Task: estimate the LC-ωPBE-D3(BJ)/SMD//B3LYP-D4 result for Si-Sn bond oxidation in an aqueous medium with HO₂⁻ as the oxidant (SiGeSn represented by a SiF₃-SnH₃ cluster) (multistep oxidation in 1 M etchant with 3 extra explicit solvent waters) (remark: this method missed its lab check).
Answer: Gibbs energy of the fourth intermediate relative to the separated reactants (with the bond broken and a new group on the center, 25 °C) -26.0 kJ/mol, ΔG (separated reactants → TS5, H transfer, T = 25 °C) -15.9 kJ mol⁻¹, Gibbs energy of the fifth intermediate relative to the separated reactants (with the bond broken and a new group on the center, 25 °C) -27.5 kJ/mol, Gibbs energy of the sixth transition state relative to the separated reactants (Si-Sn forms, 25 °C) -6.4 kJ/mol, Gibbs free energy of intermediate 6 (adduct) relative to the separated reactants at 25 °C -33.3 kJ mol⁻¹ and Gibbs energy of the seventh transition state relative to the separated reactants (Si-O breaks, 25 °C) -30.6 kJ/mol

Task: estimate the PBE0-D3(BJ)/SMD//B3LYP-D4 result for the H₃PO₄-assisted aqueous reaction Si(OSiH₃)(NH₂)₂-NHSiH₃ + H2O (Si–N cleavage, Si oxynitride cluster model) (with 3 extra explicit water molecules and 1 M etchant, via an associative route) (remark: this method missed its lab check).
Answer: ΔG for forming the fourth intermediate, an adduct, from the isolated reactants at 25 °C -46.2 kJ mol⁻¹, free-energy difference at 25 °C (fifth transition state, with Si–O cleavage, minus separated reactants) -19.5 kJ mol⁻¹, Gibbs free energy of the fifth intermediate (adduct) relative to the separated reactants at 25 °C -49.4 kJ mol⁻¹, Gibbs energy of the sixth transition state relative to the separated reactants (2 H transfers, 25 °C) -16.7 kJ/mol, Gibbs free energy of intermediate 6 (adduct) relative to the separated reactants at 25 °C -19.0 kJ mol⁻¹ and Gibbs energy of the seventh transition state relative to the separated reactants (H transfer, 25 °C) -16.3 kJ/mol